| compound | symmetry | system | method | remark | result |
|---|---|---|---|---|---|
| HfTi2C3 | P-3m1 | - | DFT-r2SCAN | - | density of states within about 0.2 eV of the Fermi level 0.128 states/eV per atom |
| trigonal CdMnTe2 | P-3m1 | (11-20) face, 8.1 Å film | DFT-PBEsol | doubtful | density of states within about 0.2 eV of the Fermi level 0.116 states/eV per atom; spin polarisation near the Fermi level 46.05 % |
| rhombohedral ThPb | R-3m | (11-20) face, 8.7 Å film | DFT-r2SCAN | - | density of states within about 0.2 eV of the Fermi level 0.713 states/eV per atom |
| MoPI | P63mc | sheet, 1 layer | PBE+D3(BJ) | doubtful | density of states within about 0.2 eV of the Fermi level 0.539 states/eV per atom |
| monoclinic MoReS2Te2 | Cm | - | r2SCAN+rVV10 | - | density of states within about 0.2 eV of the Fermi level 0.415 states/eV per atom |
| SrIn2 | P63/mmc | - | DFT-PBE | - | density of states within about 0.2 eV of the Fermi level 0.145 states/eV per atom |
| Li7Sn2 | Cmmm | (100) surface, 9.7 Å film | DFT-PBE | - | density of states within about 0.2 eV of the Fermi level 0.235 states/eV per atom |
| Pt3Ge2 | Cmcm | (100) surface, 5.3 Å film | DFT-PBE | - | density of states within about 0.2 eV of the Fermi level 0.519 states/eV per atom |
| FeB-type hafnium monosilicide | - | (100) face, 6.8 Å film | DFT-PBEsol | - | density of states within about 0.2 eV of the Fermi level 0.491 states/eV per atom |
| trigonal WMoN2 | P-3m1 | (10-10) face, 9.8 Å film | DFT-PBE | - | density of states within about 0.2 eV of the Fermi level 0.453 states/eV per atom |
| D022 titanium trialuminide | - | (100) face, 7.7 Å film | DFT-PBE | - | density of states within about 0.2 eV of the Fermi level 0.757 states/eV per atom |
| 2H-tantalum disulfide | P63/mmc | sheet, 5 layers | DFT (LDA) | - | density of states within about 0.2 eV of the Fermi level 0.757 states/eV per atom |
| calcium disilicide | - | (11-20) film, about 8 Å thick, with Sr for the outermost Ca | DFT-PBE | - | density of states within about 0.2 eV of the Fermi level 0.372 states/eV per atom |
| orthorhombic NbWMo | Fmm2 | (100) face, 4.8 Å film | DFT-PBE | - | density of states within about 0.2 eV of the Fermi level 1.407 states/eV per atom |
| ZrTaC2 | R-3m | (11-20) surface, 4.8 Å film | DFT (LDA) | - | density of states within about 0.2 eV of the Fermi level 0.514 states/eV per atom |
| TiMoN2 | P-3m1 | (10-10) surface, 7.4 Å film | DFT-PBE | - | density of states within about 0.2 eV of the Fermi level 0.576 states/eV per atom |